{"compound": "Ag at the (11-21)[1-100] symmetric tilt grain boundary of hcp Ru", "system": "solute concentration at the boundary of 1 atom/0.84 nm²", "method": "RPBE", "remark": "only its sign in r2SCAN was checked against measurements", "change in ideal work of separation per segregant atom, Rice-Wang thermodynamic model, segregant at its most favourable site on either fracture surface (negative if embrittling) [eV]": -2.05}
{"compound": "α-cristobalite SiO2(101) surface with a single-silanol density of 4.9 nm⁻²", "system": "reaction Hf-O-H* + ZrCl4 → Hf-O-ZrCl3* + HCl (next cycle's ligand exchange; following O-H* + HfCl4 → O-HfCl3* + HCl and then O-HfCl3* + H2O → O-HfCl2(OH)* + HCl and then O-HfCl2(OH)* + H2O → O-HfCl(OH)2* + HCl and then O-HfCl(OH)2* + H2O → O-Hf(OH)3* + HCl; the grafted Hf is bonded to one O and one OH of the surface), 1.63 nm² supercell", "method": "rev-vdW-DF2//r2SCAN+rVV10", "remark": "not checked against measurements", "energy of reaction between isolated reactants and isolated products [eV]": -0.38, "energy of reaction from isolated reactants to isolated products, at the best site identified [eV]": -0.55, "E_rxn with the gaseous product still adsorbed, relative to the separated reactants [eV]": -0.60, "product desorption energy [eV]": 0.21}
{"compound": "gas-phase dissociative ionization e⁻ + OiPr → MeCHO + CH3⁺ + 2 e⁻", "system": "parent molecule: isopropoxyl radical", "method": "PBE0-D3(BJ)//ωB97X-D3(BJ)", "remark": "not checked against measurements", "thermochemical threshold at 0 K [eV]": 10.40}
{"compound": "antiparallel ZrSe2 homobilayer with the stacking sequence AbC AcB", "system": "compressive normal stress of 2 GPa across the layers, letters run bottom to top, capital letters denote anions", "method": "rev-vdW-DF2 with spin-orbit coupling", "remark": "not checked against measurements", "valence band maximum at the Γ point with respect to the top-surface vacuum level [eV]": -5.495, "layer 1 character of the valence-band maximum (bottom layer = 1) [%]": 73, "layer 2 character of the valence-band maximum (bottom layer = 1) [%]": 27, "E_CBM at M w.r.t. the vacuum above the top surface [eV]": -5.317, "layer 1 contribution to the CBM (layers counted from the bottom) [%]": 5, "layer 2 contribution to the CBM (layers counted from the bottom) [%]": 95}